DFT results

compound & symmetry & system & functional & remark & result \\
\hline
BaSr3F8 & Pm-3m & interstitial F, in the growth that favours it most & r2SCAN with HSE06 band edges & - & formation energy with Fermi level at valence band top (charge +1) 1.09 eV; formation energy with Fermi level at valence band top (charge 0) 1.45 eV; formation energy with Fermi level at valence band top (charge -1) 3.11 eV \\
ZrO2 & No. 137 & W atom occupying a Zr lattice site & DD-RSH-CAM & - & transition level above valence band (+2/+1) 3.66 eV; transition level below conduction band (+2/+1) 3.00 eV; transition level above valence band (+1/0) 4.11 eV; transition level below conduction band (+1/0) 2.55 eV; transition level above valence band (0/-3) 5.73 eV; transition level below conduction band (0/-3) 0.92 eV \\
ScInSi2O7 & No. 12 & random mixed crystal & DFT-HSE06 & - & calculated band gap with spin-orbit coupling 5.49 eV; calculated gap bowing 1.20 eV \\
Sr6CaHfB6O18 & No. 148 & Ho atom occupying a Ca lattice site & r2SCAN with HSE06 band edges & - & unpaired electrons outside 4f shells (charge +1) 0.00; unpaired electrons outside 4f shells (charge 0) 1; unpaired electrons outside 4f shells (charge -1) 0.00 \\
ScSb3Te6 & R-3m & Te on Sb's site, in the growth that favours it most & r2SCAN+rVV10 with HSE06 band edges & - & formation energy with Fermi level in mid gap 0.62 eV \\
Hg2Ge2AsP3 & No. 5 & Al atom occupying a Ge lattice site, in the growth environment that most promotes this defect & r2SCAN with HSE06 band edges & - & formation energy with Fermi level at valence band top (charge 0) 0.81 eV; formation energy with Fermi level at valence band top (charge -1) 0.81 eV \\
Cu2CdSiSeS3 & Cm & N on Se's site & r2SCAN with HSE06 band edges & further charges may be stable & zero phonon line (electron capture at charge 0) 1.53 eV; relaxation energy (electron capture at charge 0) 0.17 eV; mean phonon energy (electron capture at charge 0) 46 meV; classical barrier to nonradiative capture (electron capture at charge 0) 2.70 eV; emission peak if radiative (electron capture at charge 0) 1.36 eV; emission width at 300 K (electron capture at charge 0) 0.25 eV \\
L10 CoPt & P4/mmm & dilute W solute & DFT-r2SCAN & it replaces Co; with a chemical potential of -0.1 eV for the replaced atom & heat of solution from its element -0.36 eV \\
zircon-type VLuO4(110) slab & No. 141 & outermost layer 2 O, subsurface LuV, from the bulk band edges & DFT-r2SCAN & - & ionization potential 8.3 eV \\
Ga2ZnGeN4 & No. 121 & Ni atom occupying a Zn lattice site, chemical potential limit: equilibrium with host decomposition phases & r2SCAN with HSE06 band edges & further charges may be stable & formation energy with Fermi level at valence band top (charge +2) 2.48 eV; formation energy with Fermi level at valence band top (charge +1) 1.56 eV; formation energy with Fermi level at valence band top (charge 0) 2.66 eV; formation energy with Fermi level at valence band top (charge -1) 5.82 eV \\
Au3SbS3 & R3c & interstitial H & DD-RSH-CAM & - & transition level above valence band (+1/0) 1.52 eV; transition level below conduction band (+1/0) 0.57 eV; transition level above valence band (0/-1) 1.84 eV; transition level below conduction band (0/-1) 0.24 eV \\
wurtzite-derived MgGeN2 & - & self-localized electron & DFT-r2SCAN & no self-trapped carrier was found & trapping energy 0.00 eV \\